Calculated properties

compound & space group & functional & D(E) averaged from about 0.4 eV below to about 0.4 eV above E$_F$ [states/eV per atom] \\
\hline
La$_5$YAu$_4$Zn$_2$ & I4mm & vdW-DF-C09 & 0.907 \\